reaction CH<sub>2</sub>CCH* + O* → CH<sub>2</sub>CC* + OH* on the Mo(111) surface; optB88-vdW//rev-vdW-DF2 (remark: the same calculation in rev-vdW-DF2 missed its lab check); activation barrier with respect to the separately adsorbed reactants: 1.38 eV
cyclo[C(C(CH)(CH<sub>3</sub>))CHCHC(CH<sub>2</sub>)CHCH]* + O* → cyclo[C(C(C)(CH<sub>3</sub>))CHCHC(CH<sub>2</sub>)CHCH]* + OH* on Ru(0001); rev-vdW-DF2 (remark: this method missed its lab check); activation barrier with respect to the separately adsorbed reactants: 1.41 eV